Simulation summary

Sr-doped polar orthorhombic HfO2 (Pca2₁) with Sr on 3.12% of cation sites and charge-compensating vacancies on 1.56% of O sites, in-plane lattice fixed to the polar phase's (111) plane at +2% biaxial strain, most stable orientation of this phase, one Hf31SrO63 special quasirandom structure
functional: HSE06 on r2SCAN+rVV10 geometries
remark: not checked against measurements
calculated VBM–CBM gap (counting any defect levels): 5.3 eV

5-atom ruthenium nucleus on the clean RuO2(110) surface, lowest-energy structure found, unreacted with the surface
functional: RPBE
remark: the same calculation in r2SCAN+rVV10 missed its lab check; rests on an intact structure that is metastable against reacting with the surface; the slab's magnetism may be an artefact
fragmentation energy, N → 3 + 2 atoms, both fragments adsorbed: 2.66 eV